Simulation summary

PBEsol gives Ag<sub>2</sub>SbGaO<sub>4</sub> in P-3m1, #164 a min. optical phonon freq. at Γ (imag. as negative) of 21.16 1/cm.
PBEsol gives BeGePAs in I2<sub>1</sub>2<sub>1</sub>2<sub>1</sub>, #24 a bulk modulus B of 82 GPa.
MS2 predicts that germanium disulfide in Pa-3, #205 (remark: doubtful: it includes the strain energy of another functional's geometry) has a relative total energy (I-42d phase taken as zero) of 422.1 meV per atom.
LDA+SOC gives MoAu<sub>3</sub> in R-3m, #166 a DOS within ~0.2 eV of E<sub>F</sub> of 0.702 states/eV per atom.
HSE06 predicts that half-Heusler ScAuSn in F-43m, #216 has a calculated bandgap of 0.33 eV.
PET-MAD-S 1.6 (machine-learned potential) predicts that IrPt<sub>5</sub> in C2/m, #12 (remark: without LO-TO splitting) has a highest-frequency Γ mode without LO–TO splitting of 189 1/cm.
PBEsol gives Fr<sub>2</sub>Ga<sub>2</sub>Sb<sub>2</sub>O in C2/m, #12 a bulk modulus B of 25 GPa.
GFN1-xTB (tight binding) gives Ga3AlP4 in P-4m2 (-0.75% biaxial strain in the (001) plane) an elastic strain energy of 0.809 meV per atom and an average of the two in-plane principal stresses (tension taken as positive) of -0.792 GPa.
HSE06 predicts that Nb<sub>2</sub>Cr<sub>3</sub>Mo in R-3m, #166 (biaxially strained by -0.5% in the (0001) plane) has an atomic volume of 14.3 A^3/atom.
mBEEF gives Mg<sub>3</sub>IrGa<sub>3</sub>Ge<sub>2</sub> in P-62m, #189 an atomic volume of 17.3 A^3/atom.
HISS predicts that ZrGaAl in Pmma has an atomic volume of 17.7 A^3/atom.
LDA+SOC predicts that WTiMoS<sub>6</sub> in P3m1, #156 has a DOS within ~0.2 eV of E<sub>F</sub> of 0.195 states/eV per atom.
r²SCAN gives NaMoTl2F6 in Fm-3m (+1% biaxial strain in the (111) plane) (remark: without LO-TO splitting) a highest-frequency Γ mode without LO–TO splitting of 527 1/cm.
rVV10 gives In<sub>2</sub>SeS in P3m1, #156 (remark: doubtful: the gap is so narrow that the bands may be crossed or inverted) a calculated E<sub>g</sub>^dir of 0.118 eV.
PBEsol gives CsSnTe<sub>3</sub> in P-1, #2 a ρ<sub>calc</sub> of 5.161 g/cc, a nearest-neighbor distance averaged over all atoms of 2.965 Å, an a-axis lattice constant of 7.600 Å, a lattice constant b of 7.844 Å, a c-axis length of 8.370 Å and an average distance between each Te atom and its closest neighbour of 2.759 Å.
HSE06 predicts that KTlI2 in R3m has an a-axis lattice constant of 4.926 Å, a c-axis length of 26.09 Å, a ρ<sub>calc</sub> of 4.520 g/cc, a nearest-neighbor distance averaged over all atoms of 3.566 Å and a Tl–neighbour distance averaged over the 6 closest atoms of 3.562 Å.
PBEsol gives InGa<sub>2</sub>AsSb<sub>2</sub> in P3m1, #156 (biaxially strained by -4.5% in the (10-10) plane) a DOS within ~0.2 eV of E<sub>F</sub> of 0.088 states/eV per atom, an elastic strain energy of 37.19 meV per atom and an average of the two in-plane principal stresses (tension taken as positive) of -4.658 GPa.
r²SCAN predicts that PbZn<sub>2</sub>HgS<sub>4</sub> in I-42m, #121 has an average electron effective mass of 0.90 m0.
LDA predicts that MgCdSSe in P3m1, #156 (biaxially strained by -1% in the (0001) plane) has an elastic strain energy of 1.478 meV per atom and an average of the two in-plane principal stresses (tension taken as positive) of -0.933 GPa.
optB88-vdW predicts that YZr<sub>2</sub>B<sub>6</sub> in P6/mmm, #191 has a DOS within ~0.2 eV of E<sub>F</sub> of 0.176 states/eV per atom.
r²SCAN+rVV10 predicts that Fe5Ga in Cmmm has a calculated bandgap of 0.00 eV.
HSE06+BSE gives mercury(II) molybdate in C2/c, #15 a ground-state direct-exciton binding energy of 0.778 eV, a first bright exciton energy E<sub>X</sub> of 3.540 eV and a refractive index at 589 nm including excitonic effects of 2.310.
PBEsol gives Mg4ZnO5 in I4/mmm (+1.2% biaxial strain in the (001) plane) a min. optical phonon freq. at Γ (imag. as negative) of 130.2 1/cm, a directionally averaged lattice thermal conductivity κ<sub>L</sub> at 300 K of 16.60 W/mK, a κ<sub>ph</sub>(300 K) perpendicular to the c axis of 18.15 W/mK and an isotopically pure lattice thermal conductivity κ<sub>pure</sub> at 300 K, averaged over x, y and z of 17.15 W/mK.
PBEsol gives Cd<sub>4</sub>Zn<sub>2</sub>Se<sub>2</sub>Te<sub>3</sub>S in P1, #1 (biaxially strained by -1% in the (100) plane) a min. optical phonon freq. at Γ (imag. as negative) of 33.39 1/cm.
optB88-vdW predicts that Zr<sub>3</sub>S<sub>3</sub>Se<sub>2</sub>Te in P3m1, #156 has a DOS within ~0.2 eV of E<sub>F</sub> of 0.202 states/eV per atom.
PBEsol predicts that LaLuS<sub>2</sub> in R-3m, #166 has an atomic volume of 21.4 A^3/atom.
r²SCAN gives MgZrPdGa in F-43m, #216 (remark: doubtful: two programs disagree under PBEsol) an electron-phonon resistivity at 300 K of 37.0 μΩ·cm.
r²SCAN+rVV10 predicts that Ag2Ni3Zn in P4/mmm has an atomic volume of 12.8 A^3/atom.
PBEsol predicts that RbScMgBr6 in P312 has a modulus of rigidity (Hill average) of 6.25 GPa, a VRH Young's modulus of 16.38 GPa, an elastic modulus C<sub>11</sub> of 31.02 GPa, an elastic modulus C<sub>12</sub> of 13.09 GPa and an elastic modulus C<sub>13</sub> of 10.16 GPa.
PBEsol+DMFT gives Co<sub>2</sub>CdGe<sub>2</sub> in C2/m, #12 a largest screened d-shell local moment in the paramagnetic phase of 0.232 Bohr magnetons, a largest instantaneous d-shell magnetic moment of 1.366 Bohr magnetons and a quasiparticle mass enhancement factor m*/m<sub>b</sub> of 1.498.
PET-OMat-S (machine-learned potential) gives SrCaNi2C2 in Fmmm a highest zone-center phonon frequency of the computed cell of 780.6 1/cm and a mixing energy relative to CaNiC and SrNiC in the P42/mmc structure of 12.45 meV per atom.
LDA gives YCuO<sub>3</sub> in R-3c, #167 a DOS within ~0.4 eV of E<sub>F</sub> of 0.261 states/eV per atom.